DFT results

| Crystal | Case | Functional | Remark | Result |
|---|---|---|---|---|
| α-cristobalite SiO2(101) surface with 4.9 single silanol groups per nm² | band of the Si-O stretch of O bonded to Mo and Si (mixed with the Mo-O stretch of O bonded to Mo and Si; one mode per cell) at the reacting site after the step O-MoOCl3* + NH3 → O-MoOCl2(NH2)* + HCl (earlier: MoOCl4 binds at O-H and loses Cl as HCl), 1.6 nm² per periodic cell | rev-vdW-DF2 | the product may have lower forms | average bond length for the stretching mode 1.634 Å |
| β-Si3N4(0001) with surface densities of 6.0 nm⁻² for NH2 and 6.0 nm⁻² for NH | band of the Si-N stretch of NH2 bonded to Si (mixed with the motion of the slab's own bonds; rock of NH2 bonded to Si; 8 modes per cell) at the reacting site after the step N-H* + MoCl5 → N-MoCl4* + HCl, 1.5 nm² per periodic cell | PBEsol | other bonds also changed, which the equation doesn't show; the product may have lower forms | average bond length for the stretching mode 1.717 Å |
| a-InGaZnO4 (6.9 OH/nm²) | band of the symmetric C-H stretch of CH3 bonded to Al (one mode per cell) at the reacting site before the step O-AlMe(OiPr)* + H2O → O-Al(OH)(OiPr)* + CH4 (earlier: AlMe2(OiPr) monomer binds at O-H and loses Me as CH4), 1.2 nm² per periodic cell | r²SCAN+rVV10 | one small patch, and a learned potential made the glass | average bond length for the stretching mode 1.095 Å; Cartesian harmonic force constant k coupling the two atoms along their bond 29.8 eV/Å² |